Computed values

| Compound | Space group | Case | Functional | Remark | Activation energy of hydrogen self-diffusion with 2% vacancies on the hydrogen sublattice from molecular dynamics with a DFT-corrected interatomic potential [eV] |
|---|---|---|---|---|---|
| perovskite cesium calcium hydride | Pm-3m, #221 | element: H, temperature: 600, vacancies: 2 | PET-MAD corrected by r²SCAN, by classical dynamics | - | 0.58 |
| NaBaH3 | Pnma, #62 | element: H, temperature: 600, vacancies: 2 | PET-MAD corrected by r²SCAN, by classical dynamics | the mean slope of a curved Arrhenius plot | 0.28 |